Calculated properties

TASK on r2SCAN+rVV10 geometries gives the short-circuited Ag/KNbO3/Ag heterostructure (tetragonal P4mm film, all layers (001)-oriented) (17 cation planes thick, ending in NbO2, fcc Ag strained to fit the film, started as one domain, polarity named as it started) (remark: the same calculation in HSE06 missed its lab check; the film split into two opposed domains, so its polarization and field are only means; sensitive to the k-mesh; carriers spilled into the film in r2SCAN+rVV10, so barriers and fields reflect a pinned band edge, not the interface; rough, as the potential in the film isn't linear) an electron barrier (interface that the polarization points away from) of -0.45 eV, an electron barrier (interface that the polarization points toward) of -0.40 eV, a hole barrier (interface that the polarization points away from) of 2.85 eV and a hole barrier (interface that the polarization points toward) of 2.80 eV.

PBEsol with a finer k-mesh on r2SCAN+rVV10 geometries predicts that the short-circuited Mo(110)/Pca2_1-Hf0.5Zr0.5O2(001)/Mo(110) heterostructure (8 cation planes thick, ordered alloy, bcc Mo strained to fit the film, abrupt single-domain model, polarization counted from cubic fluorite, with Sr in place of all the outermost cations and 1 O removed for each outermost cation at its top interface, polarized toward the top interface) (remark: the same calculation in HSE06 missed its lab check; the film became distorted at an interface) has an electron barrier (interface that the polarization points away from) of 1.67 eV, an electron barrier (interface that the polarization points toward) of 2.29 eV, a hole barrier (interface that the polarization points away from) of 2.41 eV and a hole barrier (interface that the polarization points toward) of 1.79 eV.

LDA on r2SCAN+rVV10 geometries gives the short-circuited Mo(110)/Pca2_1-ZrO2(001)/Mo(110) heterostructure (8 cation planes thick, bcc Mo strained to fit the film, abrupt single-domain model, polarization counted from cubic fluorite, with 1/2 F added for each outermost cation at its top interface, polarized toward the top interface) (remark: the same calculation in HSE06 missed its lab check) an electron barrier (interface that the polarization points away from) of 1.14 eV, an electron barrier (interface that the polarization points toward) of 1.28 eV, a hole barrier (interface that the polarization points away from) of 2.66 eV and a hole barrier (interface that the polarization points toward) of 2.52 eV.

RPBE on r2SCAN+rVV10 geometries predicts that the short-circuited Rh/PbTiO3/Rh heterostructure (tetragonal P4mm film, all layers (001)-oriented) (16 cation planes thick, TiO2 bottom and PbO top terminations, fcc Rh coherently strained to the film, atomically sharp monodomain model, upward polarization (toward the top interface)) (remark: the same calculation in HSE06 missed its lab check) has an electron barrier (interface that the polarization points away from) of 0.75 eV, an electron barrier (interface that the polarization points toward) of 0.74 eV, a hole barrier (interface that the polarization points away from) of 1.03 eV and a hole barrier (interface that the polarization points toward) of 1.04 eV.

RPBE on r2SCAN+rVV10 geometries gives a short-circuited TiN(111)/Al0.67Sc0.33N(0001)/TiN(111) capacitor with a wurtzite film and Ti-terminated electrodes (8 cation planes thick, ordered alloy with zigzag chains of the rarer cation, rock-salt TiN strained to fit the film, single domain, with 1/3 F added for each outermost cation at its top interface, polarized toward the top interface) (remark: the same calculation in HSE06 missed its lab check; the electrode is strained by up to 5.6%) an electron barrier (interface that the polarization points away from) of 0.50 eV, an electron barrier (interface that the polarization points toward) of 1.13 eV, a hole barrier (interface that the polarization points away from) of 2.47 eV and a hole barrier (interface that the polarization points toward) of 1.84 eV.

PBEsol with a finer k-mesh on r2SCAN+rVV10 geometries predicts that a short-circuited HfN(111)/Zn0.67Mg0.33O(0001)/HfN(111) capacitor with a wurtzite film and N-terminated electrodes (8 cation planes in the film, cation-ordered with zigzag chains of the minority species, lattice mismatch taken up by straining the rock-salt HfN, sharp-interface monodomain model) (remark: the same calculation in HSE06 missed its lab check; an electrode reconstructed; a band edge is near the Fermi level in r2SCAN+rVV10, so carriers may spill into the film) has an electron barrier (interface that the polarization points away from) of 0.46 eV, an electron barrier (interface that the polarization points toward) of -0.13 eV, a hole barrier (interface that the polarization points away from) of 1.18 eV and a hole barrier (interface that the polarization points toward) of 1.77 eV.

LDA on r2SCAN+rVV10 geometries predicts that the short-circuited Ru(0001)/Pca2_1-Hf0.5Zr0.5O2(111)/Ru(0001) heterostructure (film 6 cation planes thick, ordered alloying, hcp Ru at the film's in-plane lattice constant, sharp monodomain, cubic fluorite reference for P, Ta monolayer substituting the top electrode's film-side first plane, polarization pointing from the bottom interface toward the top) (remark: the same calculation in HSE06 missed its lab check; the film became distorted at an interface) has an electron barrier (interface that the polarization points away from) of 1.44 eV, an electron barrier (interface that the polarization points toward) of 0.97 eV, a hole barrier (interface that the polarization points away from) of 2.52 eV and a hole barrier (interface that the polarization points toward) of 3.00 eV.

PBEsol with a finer k-mesh on r2SCAN+rVV10 geometries gives the short-circuited Rh/PbZr0.5Ti0.5O3/Rh heterostructure (tetragonal P4mm film, all layers (001)-oriented) (d = 17 cation planes, PbO termination, ordered cation distribution, fcc Rh strained onto the film lattice, single-domain state) (remark: the same calculation in HSE06 missed its lab check; the electrode is strained by up to 6.0%; an interface reacted) an electron barrier (interface that the polarization points away from) of 1.02 eV, an electron barrier (interface that the polarization points toward) of 1.06 eV, a hole barrier (interface that the polarization points away from) of 1.37 eV and a hole barrier (interface that the polarization points toward) of 1.33 eV.

self-consistent HSE06 on r2SCAN+rVV10 geometries predicts that a shorted SrVO3(001)/BaTiO3(001)/SrVO3(001) MFM stack (tetragonal P4mm ferroelectric, VO2 electrode termination) (17 cation layers, BaO-terminated, cubic perovskite SrVO3 strained to match the film, abrupt interfaces, single domain) (remark: the same calculation in HSE06 missed its lab check; carriers spilled into the film in r2SCAN+rVV10, so barriers and fields reflect a pinned band edge, not the interface; a hybrid is unreliable in the metal) has an electron barrier (interface that the polarization points away from) of 0.72 eV, an electron barrier (interface that the polarization points toward) of 0.04 eV, a hole barrier (interface that the polarization points away from) of 2.60 eV and a hole barrier (interface that the polarization points toward) of 3.28 eV.

PBEsol on r2SCAN+rVV10 geometries predicts that a shorted capacitor of tetragonal (P42/nmc) Hf0.5Zr0.5O2 (100) between Ta-ended TaN(111) electrodes (8 cation planes thick, ordered alloy, clamped to the polar phase's lattice, pseudocubic indices, fourfold axis in the plane along the polar phase's long axis, rock-salt TaN strained to fit the film, abrupt single-domain model) (remark: the same calculation in HSE06 missed its lab check; some inner layers became distorted; an electrode reconstructed; rough, as the potential in the film isn't linear) has an electron barrier (mean of both interfaces) of 0.39 eV and a hole barrier (mean of both interfaces) of 3.73 eV.

LDA on r2SCAN+rVV10 geometries gives the short-circuited Zr(0001)/Pca2_1-HfO2(001)/Zr(0001) heterostructure (thickness 8 cation layers, hcp-Zr strained to the film's in-plane lattice, single domain, abrupt interfaces, cubic fluorite as the polarization reference) (remark: the same calculation in HSE06 missed its lab check; the electrode is strained by up to 7.1%; an electrode reconstructed) an electron barrier (interface that the polarization points away from) of 0.83 eV, an electron barrier (interface that the polarization points toward) of 1.08 eV, a hole barrier (interface that the polarization points away from) of 3.47 eV and a hole barrier (interface that the polarization points toward) of 3.21 eV.

r2SCAN+rVV10 predicts that the Pt(111)/wz-Al0.67Sc0.33N(0001)/Pt(111) heterostructure under short-circuit conditions (8 cation planes thick, ordered alloy with zigzag chains of the rarer cation, fcc Pt strained to fit the film, single domain, with In in place of all the outermost cations at its top interface, polarized away from the top interface) (remark: the same calculation in HSE06 missed its lab check; an interface reacted) has an electron barrier (interface that the polarization points away from) of 2.52 eV, an electron barrier (interface that the polarization points toward) of 2.05 eV, a hole barrier (interface that the polarization points away from) of 0.65 eV and a hole barrier (interface that the polarization points toward) of 1.12 eV.